r2SCAN meta-GGA run on tetragonal ZrFe₂Si₂ [I4/mmm] finished: shear modulus μ = 82 GPa, Young's modulus E = 210 GPa
r2SCAN+U run on tetragonal Ni₂PdF₆ [P4₂/mnm] finished: K_0 = 115 GPa
HSE06 hybrid DFT run on monoclinic CuMg₄V₂O₁₀ [C2] finished: computed minimum vertical gap between the valence and conduction bands = 2.41 eV, density ρ = 3.87 g cm⁻³, ΔE vs. competing phases = 87 meV/atom
r2SCAN meta-GGA run on monoclinic ScGaO₂ [P2₁/c] finished: density ρ = 4.68 g cm⁻³, ΔE vs. competing phases = 85 meV/atom, cohesion energy = 5.91 eV atom⁻¹, DOS at the Fermi level = 0.05 per eV per atom
the learned potential PET-MAD, at its own relaxed structure and not DFT's run on orthorhombic SrPtTe₃ [Pnma] finished: volume V after geometry optimisation with a machine-learned force field = 29.26 Å3/atom, E_f (MLIP energies, MLIP-relaxed geometries) = -1.002 eV atom⁻¹, energy relative to competing phases from a machine-learning potential at its own optimized geometries = 102 meV/atom
r2SCAN+rVV10 run on InTe2 [C2/m] finished: density ρ = 5.55 g cm⁻³, ΔE vs. competing phases = 101 meV/atom, cohesion energy = 2.81 eV atom⁻¹, DOS at the Fermi level = 0.18 per eV per atom
r2SCAN meta-GGA run on orthorhombic Ca₂CuIn [Fmmm] finished: mean atomic volume = 26 Å3/atom
r2SCAN+rVV10 run on orthorhombic RbCdAs [Pnma] finished: mean atomic volume = 27 Å3/atom